[DFT (r2SCAN)] BaSeO3 (space group P21/m), (001) face, outermost layer O, subsurface Se, from the bulk band edges: ionization potential (IP) = 5.67 eV
[hybrid DFT (HSE06)] Ge(TeO3)2 (space group P21/c), (001) surface, ending in O over Te, from the bulk band edges: ionization potential (IP) = 8.17 eV
[DFT (r2SCAN)] CaNb(PO4)2 (space group C2/m), (001) face, outermost layer half a layer of Ca, subsurface O, from the bulk band edges: ionization potential (IP) = 2.86 eV
[DFT (r2SCAN)] Ta4Rh5Sb5 (space group I-4), (120) face, outermost layer Ta4Rh5Sb5, subsurface Ta4Rh5Sb5, from the bulk band edges: ionization potential (IP) = 4.86 eV
[DFT (r2SCAN)] BaIrSbO6 (space group P312), (10-10) face, outermost layer BaO2, subsurface Ir, from the bulk band edges: ionization potential (IP) = 3.72 eV
[hybrid DFT (HSE06)] Pb3SI3Br (space group P21/m), (100) face, outermost layer I, subsurface I and Pb, from the bulk band edges: ionization potential (IP) = 6.59 eV
[hybrid DFT (HSE06)] orthorhombic La2Ti2O7 (space group Cmc21), (110) face, outermost layer O, subsurface Ti and O, from the bulk band edges: ionization potential (IP) = 6.85 eV
[DFT (r2SCAN)] Sr2Bi2O2Se3 (space group C2/m), (20-1) face, outermost layer Se, subsurface Bi, from the bulk band edges: ionization potential (IP) = 4.93 eV
[hybrid DFT (HSE06)] ordered Mg0.75Zn0.25O (space group Pmmm), (001) face, outermost layer half a layer of ZnO, subsurface MgO, from the bulk band edges: ionization potential (IP) = 6.39 eV
[hybrid DFT (HSE06)] RuSeS (space group P213), (111) face, outermost layer 3 S, subsurface Se, from the bulk band edges: ionization potential (IP) = 6.72 eV
[hybrid DFT (HSE06)] BaSrCa2Se4 (space group P2/m), (10-1) surface, ending in BaCaSe2 over Se, from the bulk band edges: ionization potential (IP) = 4.77 eV
[DFT (r2SCAN)] Ag2Al2SeS3 (space group C2), (110) face, outermost layer S, subsurface Al, from the bulk band edges: ionization potential (IP) = 6.34 eV
[DFT (r2SCAN)] MgGe(PO4)2 (space group C2/m), (10-1) face, outermost layer O, subsurface 3 O, from the bulk band edges: ionization potential (IP) = 8.83 eV
[hybrid DFT (HSE06)] CaZnFe(AsO4)2(O2) (space group P-1), (010) face, outermost layer Ca (out of CaFe), subsurface O, from the bulk band edges: ionization potential (IP) = 6.66 eV
[DFT (r2SCAN)] Ta9VO25 (space group I-4), (100) face, outermost layer O, subsurface Ta (out of TaO), O (out of TaO2), half a layer of O, TaO (out of TaO2), O (out of TaO) and O, from the bulk band edges: ionization potential (IP) = 6.08 eV
[hybrid DFT (HSE06)] Bi3InS6 (space group Cmc21), (110) face, outermost layer S, subsurface Bi, from the bulk band edges: ionization potential (IP) = 6.35 eV
[hybrid DFT (HSE06)] CoGeS (space group P21/c), (010) face, outermost layer GeS, subsurface Co, from the bulk band edges: ionization potential (IP) = 5.14 eV
[DFT (r2SCAN)] ErAsTe (space group Pnma), (101) face, outermost layer ErTe, subsurface Te, from the bulk band edges (remark: 4f levels left out): ionization potential (IP) = 4.24 eV
[DFT (r2SCAN)] MgZn7O8 (space group P3m1), (21-30) surface, ending in ZnO (out of MgZnO2) over half a plane of Zn2O2, half a plane of Zn2O2, half a plane of Zn2O2 and MgZnO2, from the bulk band edges: ionization potential (IP) = 6.23 eV
[DFT (r2SCAN)] SbOCl (space group P21/c), (010) face, outermost layer Sb, subsurface O, from the bulk band edges: ionization potential (IP) = 6.51 eV
[r2SCAN+rVV10] AgInTeSe (space group Cc), (11-1) face, outermost layer Se, subsurface In, from the bulk band edges: ionization potential (IP) = 5.45 eV
[hybrid DFT (HSE06)] orthorhombic LaScO3 (space group Pnma), (100) face, outermost layer 2 O, subsurface LaO, from the bulk band edges: ionization potential (IP) = 6.88 eV
[DFT (r2SCAN)] TmPO4 (space group I41/amd), (101) surface, ending in Tm over 2 O, from the bulk band edges (remark: 4f levels left out): ionization potential (IP) = 5.71 eV
[hybrid DFT (HSE06)] HgCdS2 (space group Pmn21), (100) surface, ending in HgCdS2 over HgCdS2, from the bulk band edges: ionization potential (IP) = 6.12 eV